When an In atom (neighbours O at 2.06, 2.11, 2.19 and 2.33 Å; nearest metal In at 3.26 Å; 1.96 Å from the defect) with the most spin in its sphere at an O vacancy with one H 3.3 Å away (charge 0; as H on metal; the missing O was bonded to 1 In and 2 Zn; the metals nearest to the vacant site are In at 2.0 Å, In at 2.0 Å, In at 2.6 Å, In at 2.7 Å and In at 3.8 Å) in amorphous oxide of In and Zn in the atomic ratio 2:1 is calculated with DFT (r2SCAN) (remark: not checked against measurements; a learned potential made the glass; it may ionize in a larger cell; this method's Ga and In couplings were 30 to 70% too small in two measured radicals; the isotropic part lacks core polarization; this form is never the stable one in HSE06), the ¹¹⁵In isotropic hyperfine coupling constant is 1789 MHz, the weakest principal hyperfine coupling to the indium-115 nucleus is 1726 MHz, the ¹¹⁵In A-tensor principal value (middle by absolute value) is 1729 MHz and the largest-magnitude principal value of the ¹¹⁵In hyperfine tensor is 1912 MHz. When an In atom (neighbours O at 2.05, 2.08, 2.09 and 2.13 Å; H at 2.33 Å; nearest metal Ga at 3.08 Å; 2.27 Å from the defect) at an O vacancy holding one H (charge 0; as H on metal; the missing O was bonded to 2 In and 1 Ga; nearest metals Ga at 1.8 Å, In at 2.3 Å, Zn at 2.9 Å, In at 3.0 Å and Ga at 3.1 Å) in amorphous InGaZnO4 of low density (4.75 g/cm³) is calculated with LAK on r2SCAN geometries (remark: not checked against measurements; a learned potential made the glass; the isotropic part lacks core polarization; this form is never the stable one in HSE06), the ¹¹⁵In isotropic hyperfine coupling constant is 65.1 MHz, the weakest principal hyperfine coupling to the indium-115 nucleus is 63.4 MHz, the ¹¹⁵In A-tensor principal value (middle by absolute value) is 64.0 MHz and the largest-magnitude principal value of the ¹¹⁵In hyperfine tensor is 67.9 MHz.